Formula; Space group; Method; ΔE_f [eV atom⁻¹]
Ga2CrSc6; P-62m; DFT (r2SCAN); -0.31
EuHfSi2O7; C2; DFT (r2SCAN); -3.32
SnGa4In3Ba2; P-4m2; DFT (r2SCAN); -0.47
Al2BaGe2O8; C2/c; DFT (r2SCAN); -2.68
Co7Sc4Si6; Im-3m; DFT (r2SCAN); -0.67
Pt5Rh4Fe; Pmmm; DFT (r2SCAN); -0.09
In2Rh3La; P6/mmm; DFT (r2SCAN); -0.67
ordered LaIn0.75Ga0.25; P4/mmm; DFT (r2SCAN); -0.63
Li2NaIBr2; Cmc21; r2SCAN+rVV10; -1.61
Cu2Pd2Ti; C2/m; DFT (r2SCAN); -0.38
C13H12N2O2; Cc; r2SCAN+rVV10; -0.15
AlFeMn2; P4mm; DFT (r2SCAN); -0.11
Tl2I3O9; P-1; DFT (r2SCAN); -0.49
IrNiBa2Si2; P-4m2; r2SCAN+rVV10; -0.65
FeRh6Pt5; Immm; DFT (r2SCAN); -0.08
Fe5W(PO4)6; P1; r2SCAN+U; -2.21